Simulation summary

| Formula | Symmetry | System | Functional | Remark | Result |
|---|---|---|---|---|---|
| SrTiF5 | C2/c, No. 15 | under 1.5 GPa | r2SCAN+D3(BJ) | - | volume per atom 15.9 Å^3/atom |
| WRuIr2 | Ama2, No. 40 | - | AM05 | doubtful: it includes the strain energy of another functional's geometry | formation enthalpy -0.33 eV atom⁻¹ |
| AuPS2 | Pm, No. 6 | biaxially strained by +1% in the (100) plane | vdW-DF2 | without LO-TO splitting | highest optical phonon frequency at Γ 519 1/cm |
| KCoO2 | P4/nmm | +1% biaxial strain in the (001) plane | r2SCAN+rVV10 | not the ground state | max. atomic spin moment ms 2.798 μ_B; total energy per atom referenced to zero strain 1.749 meV per atom; average in-plane stress (tensile positive) 1.970 GPa |
| SnSb | R3m, No. 160 | constrained to the BiSb lattice | PBEsol | - | frequency of the lowest Γ-point optical mode (negative values denote imaginary frequencies) 52.31 1/cm |
| Co3CuN | Pm-3m, No. 221 | - | LDA | - | formation enthalpy -0.12 eV atom⁻¹ |
| CsRb3Se2 | P-4m2 | - | HSEsol | without LO-TO splitting | highest optical phonon frequency at Γ 110 1/cm |
| ZrTiTa2Mo6 | Amm2, No. 38 | - | PBEsol | - | volume per atom 16.3 Å^3/atom |
| MgLaZn2Ge2 | P-3m1, No. 164 | - | PBEsol | - | electronic density of states near the Fermi level (within about 0.2 eV) 0.334 states/eV per atom; direction-averaged ωp 5.059 eV; ħω_p,ab 5.776 eV; unscreened plasma frequency along c 3.174 eV; (ρλ)_avg over directions 15.12 10⁻¹⁶ Ω m²; (ρλ)_ab 12.08 10⁻¹⁶ Ω m² |
| GaAsO4 | I-4 | - | PBEsol | - | K0 24 GPa |
| Mg2Zn2S3Te | Amm2, No. 38 | -3.6% axial strain in the [010] direction | r2SCAN+D3(BJ) | - | volume per atom 22.7 Å^3/atom |
| Sr4SbPBr2 | I-4m2, No. 119 | under 4 GPa | PBEsol | - | frequency of the lowest Γ-point optical mode (negative values denote imaginary frequencies) 54.46 1/cm |